Computed values

According to HSE06, Bi4 Ce1 La1 Li6 [#12] (remark: doubtful) has a computed bandgap of 0.2 eV.
At the PBEsol+DMFT level, Cu1 Ru2 Ti3 [#123] shows a computed bandgap of 0.0 eV.
At the v2-sregTM level, the Ga2 Hf2 W1 (100) surface [#127] (slab thickness = 3.4 Å) shows a computed bandgap of 0.0 eV.
According to HISS, a (0001) film of Fe7Ni2 (about 7 Å thick ({111} on the underlying cubic axes)) has a computed bandgap of 0.0 eV.
According to AM05, Li5Cu [Amm2] has a computed bandgap of 0.0 eV.
According to HSE06, the Sn1 V7 (100) surface [#139] (slab thickness = 8.5 Å) has a computed bandgap of 0.0 eV.
According to HSE06@PBE, the Al1 Ga1 N2 (010) surface [#8] (slab thickness = 7.9 Å) has a computed bandgap of 3.5 eV.
According to r2SCAN, In2 Mo1 O8 W1 [#2] (remark: doubtful: the gap is so narrow that the bands may be crossed or inverted) has a computed bandgap of 0.0 eV.